Calculated properties

| formula | case | theory | remark | log10(k_1/s⁻¹), forward step, T = 200 °C | log10(k_1/s⁻¹), forward step, T = 300 °C | log10(k_1/s⁻¹), forward step, T = 400 °C | reactive sticking coefficient at 300 °C (log10) |
|---|---|---|---|---|---|---|---|
| the reaction Rh(hfac)(CO)2* → Rh(CF3C(O)CC(CF3)O)(CO)2* + H* on Rh(111) precovered with 15.9 Zn per nm² | 1.57 nm² cell, hfac: hexafluoroacetylacetonate | harmonic transition-state theory on r2SCAN+rVV10//rev-vdW-DF2 | the same calculation in rev-vdW-DF2 missed its lab check on clean surfaces' barriers; the barrier may be too high, as the path starts above the reactants' lowest state; the slab's lower magnetic state isn't used; may be too fast, as any rise to the separated fragments isn't counted | -12.1 | -7.4 | -4.2 | -12.5 |